DFT results

| compound | space group | case | theory | remark | heat of formation [eV/atom] |
|---|---|---|---|---|---|
| monoclinic AlGaO$_3$ | C2/c | - | DFT (PBEsol) | - | -2.56 |
| ordered GaSbS$_{0.5}$Te$_{2.5}$ | - | sheet | DFT (r2SCAN) | doubtful: it includes the strain energy of another functional's geometry | -0.17 |
| trigonal TiNb$_3$C$_2$P$_2$ | P3m1 | - | vdW-DF3-opt1 | - | -0.97 |
| tetragonal TlHBr$_2$ | I4/mcm | - | RPA@r2SCAN | - | -0.66 |
| tetragonal Ta$_3$TiMo$_2$Pt$_2$ | I4mm | - | MACE-MPA-0 (machine-learned potential) | - | -0.44 |
| monoclinic Cs$_2$KHTe$_2$O$_8$ | C2/m | - | r2SCAN+D3(BJ)-ATM | - | -1.39 |
| hexagonal EuAuBi | P6$_3$/mmc | - | hybrid DFT (HSE06) | doubtful: it includes the strain energy of another functional's geometry | -0.79 |
| tetragonal InGa$_2$AuP$_4$ | P$\bar{4}$2m | - | PET-OMat-S (machine-learned potential) | - | -0.15 |
| monoclinic PtIrNiSi$_3$ | Pm | - | GAM | doubtful: it includes the strain energy of another functional's geometry | -0.78 |
| tetragonal LuGaAl$_2$O$_6$ | P4/mmm | - | rev-vdW-DF2 | - | -2.55 |
| Ag2PdAuSn2 | P4/nmm | - | DFT (PBEsol) | - | -0.20 |
| tetragonal CaTa$_7$O$_9$ | P4/mmm | - | DFT (PBEsol) | - | -2.32 |
| trigonal Ti$_3$S$_2$Se$_2$Te$_2$ | P3m1 | - | optB88-vdW | doubtful: it includes the strain energy of another functional's geometry | -0.99 |
| trigonal MgLaCu$_2$Sb$_2$ | P$\bar{3}$m1 | - | DFT (r2SCAN) | - | -0.56 |
| trigonal SnS$_2$O$_6$ | P$\bar{3}$m1 | - | r2SCAN+D3(BJ) | - | -1.36 |
| rhombohedral Cs$_2$LuScTe$_4$ | R$\bar{3}$m | - | SevenNet-0 (machine-learned potential) | - | -1.33 |
| hexagonal Hf$_4$GaC$_2$Te | P$\bar{6}$m2 | - | PET-OMat-S (machine-learned potential) | - | -0.80 |
| MnAl2Ge | Cmcm | spins ferromagnetic | DFT (PBEsol) | - | -0.18 |
| HfV2In | P4/mmm | - | OFR2 | not the ground state; doubtful | 0.12 |
| hexagonal ScSi$_2$ (scandium disilicide) | P6/mmm | - | DFT (PBEsol) | - | -0.46 |
| Co2MgSi | Fm-3m | - | DFT (r2SCAN) | - | -0.21 |
| monoclinic NiTaF$_6$ | C2/m | - | rev-vdW-DF2 | - | -2.65 |
| trigonal InAl$_5$As$_3$Bi$_3$ | P3m1 | - | MS2 | doubtful: it includes the strain energy of another functional's geometry | -0.15 |
| hexagonal NiVSb$_2$ | P6$_3$/mmc | - | BEEF-vdW | - | -0.03 |